[ωB97X-D3(BJ)] gas-phase abstraction TS connecting the reactants RuH₂(PF₃)₄ + CH₃ to the products RuH(PF₃)₄ + CH₄, doublet pathway: distance between the Ru and H atoms of the bond being broken = 1.67 angstrom, order of the breaking ruthenium-hydrogen bond from Mayer analysis = 0.68, d(C–H) of the forming bond = 1.92 angstrom, C–H Mayer bond order (forming bond) = 0.18